| Crystal | Space group | Method | Magnetic moment [μB per atom] |
|---|---|---|---|
| InAlO | P21/c | r²SCAN | 0.0 |